First-principles data

DFT (PBE) run on MgZn4O5 (space group R3m) finished: formation energy from the elements = -1.67 eV per atom
DFT (PBEsol) run on SnSi₃Ge₄ (space group P-4m2) finished: formation energy from the elements = 0.05 eV per atom
DFT (PBE) run on Fe₅Co₃Pt₂ (space group R-3m) finished: mean atomic volume = 12.7 Å³ per atom
DFT (PBEsol) run on Mg₃ZnO₄ (space group P4/mmm), at 20 GPa (remark: without LO-TO splitting) finished: ω_max(Γ) = 662 cm⁻¹